Calculated properties

Task: estimate the r2SCAN+rVV10 result for a supported cluster of 5 iron atoms on bare β-Si3N4(0001) (lowest-lying isomer found, unreacted with the support) (remark: this method missed its lab check; an atom lies within the surface; the surface is metastable, as it has a lower form).
Answer: adatom detachment energy (one atom, final state an isolated adatom) -1.43 eV

Q: What does DFT-PBEsol give for a 6-atom Ta cluster on monolayer MoSe2 (lowest form found, unreacted with the surface) (remark: the same calculation in r2SCAN+rVV10 missed its lab check; a larger cell may hold a lower, longer shape; rests on an intact structure that is metastable against reacting with the surface)?
A: The adatom detachment energy (one atom, final state an isolated adatom) is 4.95 eV.

Task: estimate the rev-vdW-DF2 result for Ag 4-mer on clean Ge(100) reconstructed p(2×2) with buckled dimers (lowest-lying isomer found, unreacted with the support) (remark: the same calculation in r2SCAN+rVV10 missed its lab check; may include a change of the surface itself; an atom lies within the surface).
Answer: adatom detachment energy (one atom, final state an isolated adatom) 0.35 eV